Calculated properties

At the GGA-PBEsol level, Ni2SiO4 (Fd-3m) (at 20 GPa) shows an electron band mass of 1.25 mₑ.
At the r²SCAN level, a sheet of Hf3TeSeS4 (remark: doubtful) shows an electron band mass of 0.43 mₑ.
According to TASK, C6H9N5Pd (P-1) (under an applied pressure of 8 GPa) (remark: doubtful) has an electron band mass of 3.76 mₑ.
According to SCAN, GaSiP (R3m) has an electron band mass of 0.34 mₑ.
According to LAK, C18H10Cl2O2S2 (P-1) ([100] axis strained uniaxially by -3.6%) (remark: doubtful) has an electron band mass of 7.34 mₑ.
According to HLE16, RbMgCrCl6 (P312) (on the lattice of RbMgCrBr6) (remark: doubtful) has an electron band mass of 8.42 mₑ.
At the GGA-PBEsol level, MgTe (F-43m) (at 4.5 GPa) shows an electron band mass of 0.35 mₑ.
According to rev-vdW-DF2, Sn3PtS8 (P-3m1) has an electron band mass of 0.52 mₑ.